Calculated properties

| compound | symmetry | functional | mean formation energy of a set of vacancies [eV] |
|---|---|---|---|
| gamma-brass Fe₂Zn₁₁ | - | DFT (r2SCAN) | 0.54 |
| RhPd2Bi | Pmma | r2SCAN+rVV10 | 0.56 |
| SrCa₂Zn | #99 | DFT (r2SCAN) | 0.99 |
| Ti₃V₂Si₃ | #193 | DFT (PBEsol) | 2.78 |
| Zr₁₁Co₄Al₉ | #65 | DFT (r2SCAN) | 1.25 |
| L21 Co₂MnAl | - | DFT (r2SCAN) | 1.66 |
| LaIrCu | #74 | DFT (r2SCAN) | 0.98 |
| Ce4Rh4Si3 | C2/c | DFT (r2SCAN) | 1.47 |
| Pd₂Cu₅Al | #123 | DFT (r2SCAN) | 0.96 |
| W₃Cr₅ | #38 | DFT (r2SCAN) | 3.02 |
| alpha-Gd | - | DFT (r2SCAN) | 2.02 |
| Y₃Sc | #194 | DFT (r2SCAN) | 2.13 |
| NiAs-type PtBi | P63/mmc | DFT (PBEsol) | 1.20 |
| FeCo₄Al₃ | #229 | DFT (r2SCAN) | 1.71 |
| TcFe₃Al₂ | #65 | DFT (r2SCAN) | 1.26 |
| YNiAl₃ | #62 | DFT (r2SCAN) | 1.93 |